Computed values

hybrid DFT (HSE06) predicts that Li_Sn in α-SnO has an acceptor level (0/-) below E_c of 0.23 eV.

DD-RSH-CAM predicts that Va_O in ordered Ba₀.₇₅Sr₀.₂₅TiO₃ (space group I4mm, No. 107) (Wyck. 8c, x/a = 0.25, y/b = 0.25, z/c = 0.48) (remark: further charges may be stable; By its imaginary polar vibration the perfect crystal would distort at 0 K, and these numbers are for the undistorted form) has a double donor level (2+/+) below E_c of 0.70 eV.

DD-RSH-CAM gives Va_F in Sr₅V₃O₁₂F (space group P6₃/m, No. 176) a donor level (+/0) below E_c of 2.29 eV.

DD-RSH-CAM gives Ti_Zr in ordered BaZr₀.₅Ti₀.₅O₃ (space group Fm-3m, No. 225) an acceptor level (0/-) below E_c of 0.59 eV and a double acceptor level (-/2-) below E_c of 0.41 eV.

r²SCAN with HSE06 band edges gives vanadium on the Ca site in Ca₂VO₄Cl (space group Pbcm, No. 57) (4d position, fractional coordinates 0.36, 0.53, 0.25) an acceptor level (0/-) below E_c of 0.57 eV.

r²SCAN with HSE06 band edges predicts that La_Ga in La₃GaO₆ (lanthanum gallium oxide) (space group Cmc2₁, No. 36) has a transition level (2-/4-) below E_c of 0.79 eV.

DD-RSH-CAM predicts that V on Y's site in tetragonal YOF (space group P4/nmm) has a double acceptor level (-/2-) below E_c of 1.01 eV.

r²SCAN with HSE06 band edges predicts that vanadium replacing Ga in ZnInGaO₄ (zinc indium gallium oxide) (space group R3m, No. 160) (remark: this method failed its lab check on such levels) has a donor level (+/0) below E_c of 0.29 eV.

r²SCAN with HSE06 band edges gives F_O in LuNbO₄ (lutetium niobium oxide) (space group P2/c, No. 13) (4g (0.25, 0.07, 0.59)) (remark: further charges may be stable) a donor level (+/0) below E_c of 0.87 eV.

hybrid DFT (HSE06) gives P on In's site in amorphous In2O3 (mean over sites) (remark: this method failed its lab check; a learned potential made the glass; only 1 of 6 sites gave a value) a transition level (2+/0) below E_c of -0.72 eV.

r²SCAN with HSE06 band edges predicts that Cl_O in La₆WO₁₂ (lanthanum tungsten oxide) (space group R-3, No. 148) (frac. coords [0.04, 0.86, 0.89], Wyckoff symbol 18f) has a donor level (+/0) below E_c of 0.78 eV.

r²SCAN with HSE06 band edges gives W_Sb in PbSb2O6-type CaSb₂O₆ a donor level (+/0) below E_c of 0.94 eV.

r²SCAN with HSE06 band edges gives Tiᵢ in 6H-BaTiO₃ (remark: further charges may be stable; The perfect crystal gains by a distortion that a defect or a carrier set off in another calculation, so it is probably unstable at 0 K, and these numbers are for the undistorted form) a transition level (4+/3+) below E_c of 0.76 eV.

r²SCAN with HSE06 band edges predicts that Pt on Zn's site in La2ZnPtO6 (space group P21/c) (remark: further charges may be stable) has an acceptor level (0/-) below E_c of 0.52 eV.

DD-RSH-CAM predicts that Ti_Sr in Sr₆TiO₈ (strontium titanium oxide) (space group Fm-3m, No. 225) (remark: further charges may be stable) has a double donor level (2+/+) below E_c of 1.72 eV.